First-principles data

Al substituting for Ti at the Σ3 (112)[1-10] symmetric tilt grain boundary in rock-salt TiN, substituting on the most compressed Ti site, one solute atom per 0.88 nm²; r²SCAN (remark: not checked against measurements); segregation energy relative to a substitutional site in bulk TiN (negative = favorable segregation) -0.04 eV